Simulation summary

Within TASK, Ga on Hf's site near the interface of amorphous HfO2 on amorphous In3GaZn2O8 (0.1 Å into the amorphous In3GaZn2O8 from interface 1, at a site bonded to 6 O) (remark: one site in one model; a metastable level in HSE06; the glass itself may hold the carrier; involves a charge at which the stack's own anions bond to each other; the same calculation in HSE06 missed its lab check) is found to have a transition level above valence band of amorphous In3GaZn2O8 (+1/0) of 0.52 eV.